Calculated properties

At the transition-state theory on RPBE//r2SCAN+rVV10 level, the reaction O-WCl4* + N2H4 → O-WCl3(NHNH2)* + HCl (co-reactant's ligand exchange; following O-H* + WCl5 → O-WCl4* + HCl; the grafted W is bonded to one O and one OH of the surface) on OH-terminated α-cristobalite SiO2(101), 4.9 single SiOH/nm² (1.63 nm² surface cell) (remark: r2SCAN+rVV10 missed its lab check on barriers; the saddle may be that of another motion) shows a log10 of the rate constant of crossing the barrier in s⁻¹ (from the adsorbed state, 100 °C) of -3.1, a log10 of the rate constant of crossing the barrier in s⁻¹ (from the adsorbed state, 200 °C) of 0.3, a log10 of the rate constant of crossing the barrier in s⁻¹ (from the adsorbed state, 300 °C) of 2.5 and a log10 of the rate constant of crossing the barrier in s⁻¹ (from the adsorbed state, 400 °C) of 4.1. At the PBEsol ΔSCF on HSE06 geometries level, a Si atom (bonded to 1 H at 1.50 Å, 2 O at 1.64 Å and 1 Si at 2.28 Å; bonded to the added H; 0.5 Å into the amorphous SiO2 from the interface) at interstitial H (charge 0; spin moment 1 μB; 0.1 Å into the Si from the interface) in a stack of SiO2 on Si(001) (model 2) (remark: atoms' shifts narrowly missed their lab check; one small model of the interface; the mean of any spin-split line; the frozen core made Si's shifts 12% too large in test molecules; includes this model's interface dipole) shows a core-level Si 2p binding-energy shift (relative to the mean line inside the Si without the defect) of 1.66 eV. According to a mean-field microkinetic model on optB88-vdW//rev-vdW-DF2 (worse than guessing on published processes), thermal ALD of Mo5Si3 on Si-terminated Mo5Si3(110) from MoF6, then SiH2I2 (doses: 10 Pa for 2 s then 100 Pa for 10 s, with 5 s purges) (remark: this model missed its lab check; some by-products' volatility is assumed; saturation is unsure, as dense layers rebuild the surface; self-limited growth, off the film's composition) has a net Mo growth per cycle (200 °C) of 0.27 atoms/nm² and a net Si growth per cycle (200 °C) of 0.54 atoms/nm². At the RPBE ΔSCF on r2SCAN+rVV10 geometries level, a C atom (in C5H7O2; bonded to H and 2 C, and to Rh of the surface) of the adsorbed product of the step Cu(acac)2 → Cu(acac)* + acac* on uncovered (111) face of rhodium (at a coverage of 1.01/nm²) (remark: its lab check passed, but had no case like this; the product may have lower forms) shows a core-level C 1s binding energy (from the Fermi level, calibrated to one measured line) of 283.87 eV.